[r2SCAN shifted to the HSE06 gap] beta-GaO(OH) (Pmn21): photon energy hν at the 1 per micron onset of direct absorption = 5.28 eV, calculated energy difference ΔE (absorption onset minus band gap) = 0.08 eV, photon energy hν at the 10 per micron onset of direct absorption = 6.25 eV, linear absorption coefficient (direct transitions, 589 nm) = 0.00 per μm, ideal solar cell efficiency η (thickness L = 0.5 μm, direct absorption) = 0.0 %
[r2SCAN+U shifted to the HSE06 gap] monoclinic KTi₂F₇ (#10): photon energy hν at the 1 per micron onset of direct absorption = 3.20 eV, calculated energy difference ΔE (absorption onset minus band gap) = 0.13 eV, photon energy hν at the 10 per micron onset of direct absorption = 5.34 eV, linear absorption coefficient (direct transitions, 589 nm) = 0.00 per μm, ideal solar cell efficiency η (thickness L = 0.5 μm, direct absorption) = 1.8 %
[r2SCAN+rVV10 shifted to the HSE06 gap] C16H18N2O9 (P1): photon energy hν at the 1 per micron onset of direct absorption = 4.43 eV, calculated energy difference ΔE (absorption onset minus band gap) = 0.79 eV, photon energy hν at the 10 per micron onset of direct absorption = 4.58 eV, linear absorption coefficient (direct transitions, 589 nm) = 0.00 per μm, ideal solar cell efficiency η (thickness L = 0.5 μm, direct absorption) = 0.0 %
[r2SCAN+rVV10 shifted to the HSE06 gap] orthorhombic Cs₂AuTaS₄ (#70): photon energy hν at the 1 per micron onset of direct absorption = 3.38 eV, calculated energy difference ΔE (absorption onset minus band gap) = 0.21 eV, photon energy hν at the 10 per micron onset of direct absorption = 3.65 eV, linear absorption coefficient (direct transitions, 589 nm) = 0.00 per μm, ideal solar cell efficiency η (thickness L = 0.5 μm, direct absorption) = 1.7 %
[r2SCAN+rVV10 shifted to the HSE06 gap] GeOCl2 (Pnna): photon energy hν at the 1 per micron onset of direct absorption = 5.76 eV, calculated energy difference ΔE (absorption onset minus band gap) = 0.14 eV, photon energy hν at the 10 per micron onset of direct absorption = 6.25 eV, linear absorption coefficient (direct transitions, 589 nm) = 0.00 per μm, ideal solar cell efficiency η (thickness L = 0.5 μm, direct absorption) = 0.0 %
[r2SCAN+rVV10 shifted to the HSE06 gap] monoclinic C₄H₂CdN₂O₂ (#15): photon energy hν at the 1 per micron onset of direct absorption = 3.20 eV, calculated energy difference ΔE (absorption onset minus band gap) = 0.09 eV, photon energy hν at the 10 per micron onset of direct absorption = 3.66 eV, linear absorption coefficient (direct transitions, 589 nm) = 0.00 per μm, ideal solar cell efficiency η (thickness L = 0.5 μm, direct absorption) = 2.7 %
[r2SCAN shifted to the HSE06 gap] Ruddlesden–Popper KLaTiO₄: photon energy hν at the 1 per micron onset of direct absorption = 4.33 eV, calculated energy difference ΔE (absorption onset minus band gap) = 0.20 eV, photon energy hν at the 10 per micron onset of direct absorption = 5.37 eV, linear absorption coefficient (direct transitions, 589 nm) = 0.00 per μm, ideal solar cell efficiency η (thickness L = 0.5 μm, direct absorption) = 0.0 %
[r2SCAN+rVV10 shifted to the HSE06 gap] MgAtBr (C2/m): photon energy hν at the 1 per micron onset of direct absorption = 3.72 eV, calculated energy difference ΔE (absorption onset minus band gap) = 0.22 eV, photon energy hν at the 10 per micron onset of direct absorption = 4.70 eV, linear absorption coefficient (direct transitions, 589 nm) = 0.00 per μm, ideal solar cell efficiency η (thickness L = 0.5 μm, direct absorption) = 0.6 %
[r2SCAN+rVV10 shifted to the HSE06 gap] orthorhombic Li₂MgI₂Br₂ (#65): photon energy hν at the 1 per micron onset of direct absorption = 5.30 eV, calculated energy difference ΔE (absorption onset minus band gap) = 0.70 eV, photon energy hν at the 10 per micron onset of direct absorption = 5.95 eV, linear absorption coefficient (direct transitions, 589 nm) = 0.00 per μm, ideal solar cell efficiency η (thickness L = 0.5 μm, direct absorption) = 0.0 %
[r2SCAN+U shifted to the HSE06 gap] monoclinic Ni₅V₂O₈(OH)₄ (#12): photon energy hν at the 1 per micron onset of direct absorption = 3.92 eV, calculated energy difference ΔE (absorption onset minus band gap) = 0.20 eV, photon energy hν at the 10 per micron onset of direct absorption = 4.32 eV, linear absorption coefficient (direct transitions, 589 nm) = 0.00 per μm, ideal solar cell efficiency η (thickness L = 0.5 μm, direct absorption) = 0.1 %
[r2SCAN+U shifted to the HSE06 gap] orthorhombic NaCo₂CrF₈ (#65): photon energy hν at the 1 per micron onset of direct absorption = 4.41 eV, calculated energy difference ΔE (absorption onset minus band gap) = 0.30 eV, photon energy hν at the 10 per micron onset of direct absorption = 6.44 eV, linear absorption coefficient (direct transitions, 589 nm) = 0.00 per μm, ideal solar cell efficiency η (thickness L = 0.5 μm, direct absorption) = 0.0 %
[r2SCAN shifted to the HSE06 gap] B4PoO8 (C2/c): photon energy hν at the 1 per micron onset of direct absorption = 5.61 eV, calculated energy difference ΔE (absorption onset minus band gap) = 0.19 eV, photon energy hν at the 10 per micron onset of direct absorption = 5.91 eV, linear absorption coefficient (direct transitions, 589 nm) = 0.00 per μm, ideal solar cell efficiency η (thickness L = 0.5 μm, direct absorption) = 0.0 %
[r2SCAN+rVV10 shifted to the HSE06 gap] monoclinic BaGaSbS₄ (#11): photon energy hν at the 1 per micron onset of direct absorption = 3.17 eV, calculated energy difference ΔE (absorption onset minus band gap) = 0.10 eV, photon energy hν at the 10 per micron onset of direct absorption = 3.47 eV, linear absorption coefficient (direct transitions, 589 nm) = 0.00 per μm, ideal solar cell efficiency η (thickness L = 0.5 μm, direct absorption) = 2.9 %
[r2SCAN+rVV10 shifted to the HSE06 gap] C10H12AgF4N2NbO3 (Cmme): photon energy hν at the 1 per micron onset of direct absorption = 3.87 eV, calculated energy difference ΔE (absorption onset minus band gap) = 0.68 eV, photon energy hν at the 10 per micron onset of direct absorption = 4.94 eV, linear absorption coefficient (direct transitions, 589 nm) = 0.00 per μm, ideal solar cell efficiency η (thickness L = 0.5 μm, direct absorption) = 0.4 %
[r2SCAN shifted to the HSE06 gap] olivine-type CaYGaO₄: photon energy hν at the 1 per micron onset of direct absorption = 5.40 eV, calculated energy difference ΔE (absorption onset minus band gap) = 0.02 eV, photon energy hν at the 10 per micron onset of direct absorption = 6.31 eV, linear absorption coefficient (direct transitions, 589 nm) = 0.00 per μm, ideal solar cell efficiency η (thickness L = 0.5 μm, direct absorption) = 0.0 %
[r2SCAN+U+rVV10 shifted to the HSE06 gap] triclinic C₁₄H₂₆CoO₂₀S₂ (#2): photon energy hν at the 1 per micron onset of direct absorption = 3.87 eV, calculated energy difference ΔE (absorption onset minus band gap) = 0.28 eV, photon energy hν at the 10 per micron onset of direct absorption = 4.22 eV, linear absorption coefficient (direct transitions, 589 nm) = 0.00 per μm, ideal solar cell efficiency η (thickness L = 0.5 μm, direct absorption) = 0.1 %